Calculated properties

When a neutral Te-on-Se antisite in Cd2SeTe (space group P3m1) (36-atom cell, from the pure elements) is calculated with DFT (PBE), the formation energy E_f is 0.30 eV. When the (0001) surface of Pt2Bi3Sb (space group R-3) (4.0 Å film) is calculated with DFT (PBEsol) (remark: doubtful), the near-Fermi-level density of states (DOS, window half-width ≈ 0.2 eV) is 0.357 states/eV per atom. We ran DFT (PBEsol) on the (100) surface of Hf4PtCd (space group C2/m) (22.6 Å film) and found that its surface energy γ is 2.71 J/m2. When a neutral tungsten-on-tellurium antisite (WTe) in Se3 Te1 W2 (space group Cm) (supercell size: 24 atoms) is calculated with r²SCAN+rVV10 (remark: doubtful: the moment doesn't fit the electron count, so bands are partly filled on this k-mesh), the total spin magnetic moment of the cell is 0.508 μB and the maximum local spin moment is 0.191 μB. When the (100) surface of FeCo4 (space group C2/m) (3.6 Å film) is calculated with SevenNet-0 (machine-learned potential), the surface energy γ is 2.18 J/m2. We ran PET-MAD-S 1.6 (machine-learned potential) on Ca3Ag3As2P (space group P-62m) and found that its incompressibility is 64 GPa. When a neutral sulfur-on-tantalum antisite (STa) in a sheet of TaS2 (tantalum(IV) sulfide) (supercell size: 36 atoms) is calculated with DFT (PBE), the near-Fermi-level density of states (DOS, window half-width ≈ 0.4 eV) is 0.487 states/eV per atom. We ran DFT (PBE) on phosphorus replacing silicon (PSi) (site 4 of 9) in Ge7 Si9 (space group P3m1) (1 out of 27) and found that its substitutional energy is 0.41 eV. When In (I4/mmm) is measured, the mean surface energy is 0.63 J/m² (generally measured just below melting point). We ran DFT (PBE) on the (0 0 1) surface of In (indium) (space group I4/mmm) (d_slab = 8.6 Å) (remark: doubtful: it includes the strain energy of another functional's geometry) and found that its surface energy γ is 0.37 J/m2. We ran r²SCAN+SOC on a neutral silicon monovacancy (VSi) (site 2 of 4) in Si4 Ti1 Zr1 (space group Amm2) (30-atom supercell, referenced to the pure elements) (remark: doubtful: it includes the strain energy of another functional's geometry) and found that its formation energy E_f is 1.08 eV. We ran HSE06 hybrid DFT on tellurium replacing sulfur (TeS) in a sheet of Hf3 S1 Se5 (1 out of 4) and found that its electron affinity (EA) is 4.80 eV. We ran DFT (PBE) on the (1 0 0) surface of monoclinic aluminium niobate (space group C2/m) (d_slab = 5.8 Å) and found that its surface energy γ is 0.55 J/m2. When the neutral magnesium self-interstitial (Mg_i) in h-magnesia (space group P6_3/mmc) (supercell size: 32 atoms) is calculated with PBE+D3(BJ) (remark: doubtful), the total spin magnetic moment of the cell is 0.286 μB and the maximum local spin moment is 0.034 μB. We ran PBE+D3(BJ) on In3GaTe2Se2 (space group P3m1) and found that its lattice parameter a is 4.117 Å and its lattice parameter c is 16.93 Å. When TlGaSSe (space group P3m1) is calculated with PBE+D3(BJ), the lowest optical phonon frequency at Γ (imaginary shown as negative) is 18.11 cm⁻¹. We ran PET-MAD-S 1.6 (machine-learned potential) on Mg1 Te3 Zn2 (space group P3m1) and found that its E_form is -0.74 eV/atom.